Ru(0001), with a quarter layer of O in hcp hollows (2×2), band of the antisymmetric deformation of CH3 bonded to O (2 modes per cell) at the reacting site after the step MeOH → OMe* + H* (MeOH dissociates at a bond to H), 1.0 nm² surface cell
functional: r²SCAN+rVV10
remark: such values missed their lab check in r2SCAN+rVV10; the product may have lower forms
harmonic wavenumber (intensity-weighted mean): 1462 cm-1
harmonic wavenumber with D in place of H: 1055 cm-1

beta-Si3N4 in P63/m, Al on Si's site next to interstitial H, net spin 1 μB at charge -1 and 0 μB at charge -2
functional: r2SCAN
remark: one charge is never the lowest (negative U); it has rearranged away from the named sites; the pair isn't bound at some charges; such values missed their lab check
relaxation energy (charge -1, from the geometry of charge -2): 1.89 eV
relaxation energy (charge -2, from the geometry of charge -1): 1.69 eV

amorphous InZnO_x (In/Zn = 5/1), In atom (bonded to 6 O; 3.59 Å from the defect) at interstitial H (charge -1; as H on metal; nearest metals In at 1.9 Å, In at 1.9 Å, In at 3.2 Å, In at 3.2 Å and In at 3.5 Å)
functional: LAK on r²SCAN geometries
remark: such values missed their lab check, which had only other elements; a learned potential made the glass; usually not the lowest form at this charge; includes a lasting rearrangement of the glass
quadrupole coupling C_Q of ¹¹⁵In: -257 MHz

molybdenum (Mo) in Im-3m, cubic, ordered substitutional alloy with P occupying 1/16 of the Mo sites, uncharged Mo15P ordered cell, symmetry Pm-3m, pulled along [100] under uniaxial stress
functional: r2SCAN
distance between the Mo-Mo neighbours that the load stretches most (at 0% tensile strain): 3.140 Å
distance between the Mo-Mo neighbours that the load stretches most (at 1% tensile strain): 3.171 Å
distance between the Mo-Mo neighbours that the load stretches most (at 2.5% tensile strain): 3.217 Å
distance between the Mo-Mo neighbours that the load stretches most (at 5% tensile strain): 3.296 Å
distance between the Mo-Mo neighbours that the load stretches most (at 7.5% tensile strain): 3.378 Å
distance between the Mo-Mo neighbours that the load stretches most (at 10% tensile strain): 3.463 Å

diamond cubic Si in Fd-3m, S on Si's site next to a vacancy of Si, in its lowest form at each charge
functional: DD-r²SCAN
relaxation volume (charge +1, Fermi level at the valence band top): -14.5 Å³
relaxation volume (charge +1, Fermi level at the conduction band bottom): -17.3 Å³
slope of the formation energy with tensile biaxial strain in the (001) plane (charge +1, Fermi level at the valence band top, minimum over orientations): 63 meV/%
slope of the formation energy with tensile biaxial strain in the (001) plane (charge +1, Fermi level at the valence band top, maximum over orientations): 214 meV/%
slope of the formation energy with tensile strain under uniaxial stress along [110] (charge +1, Fermi level at the valence band top, minimum over orientations): -18 meV/%
slope of the formation energy with tensile strain under uniaxial stress along [110] (charge +1, Fermi level at the valence band top, maximum over orientations): 218 meV/%

(0001)-oriented wurtzite AlN between short-circuited titanium-terminated TiN(111) electrodes, 8 cation planes thick, rock-salt TiN strained to fit the film, abrupt single-domain model, with 2/3 N added for each outermost cation at its top interface, polarized toward the top interface
functional: r²SCAN+rVV10
remark: not checked against measurements
out-of-plane electric field in the film (negative if it opposes the polarization): 4.8 MV/cm

HF/H3PO4-driven Si-O bond-breaking step of Si(OH)2-O within the strained SiO2 model ring Si(OH)2O(SiH2O), in water, 3 additional explicit water molecules, 1 M preassociated etchant, associative pathway
functional: LC-ωPBE-D3(BJ)/SMD//B3LYP-D4
remark: this method missed its lab check
Gibbs energy barrier at 25 °C (largest rise from the reactants or any minimum reached first): 22.4 kJ/mol
log10 of the Eyring rate per bond in s⁻¹ (25 °C, 1 mol/L of preassociated etchant): 8.9

Ta_Hf at the 180° domain wall on (100) in polar orthorhombic HfO2 (space group Pca2_1), tetragonal order reversed, polar layers in registry, q = +1 e, defect site (0, 0, 0) referred to the non-polar parent cell, 1 defect / 51 Å² of wall, O-through-cation-plane wall motion
functional: r²SCAN on r²SCAN+rVV10 geometries
remark: not checked against measurements
barrier for the same area of wall without the defect: 0.090 eV